[r2SCAN molecular dynamics] initially bare Cu(110), then modified (added Cl: 8.4 per nm²), recoil ejection of Cu from the surface, kick along the outward normal to the Cu atom, which has 7 Cu-Cu and 2 Cu-Cl bonds to the surface and lies 1.82 Å below the highest atom, 0.72 nm² cell at 0 K, one trajectory after a recoil of 6.24 eV, the departing fragment being the kicked atoms with any ligands that hung on them, less any that have broken away: rise of the departing fragment at a time of 13.57 fs = 0.58 Å, rise of the departing fragment at a time of 24.92 fs = 1.02 Å, rise of the departing fragment at a time of 39.51 fs = 1.56 Å, rise of the departing fragment at a time of 52.2 fs = 2.01 Å, rise of the departing fragment at a time of 68.5 fs = 2.54 Å, rise of the departing fragment at a time of 86.95 fs = 3.07 Å